First-principles data

wurtzite InP (P63mc); r²SCAN+rVV10; formation energy -0.35 eV per atom [experiment: InP (cubic, F-43m): formation enthalpy -85 kJ/mol]
Cd5OS4 (I-4m2); r²SCAN+rVV10; formation energy -0.84 eV per atom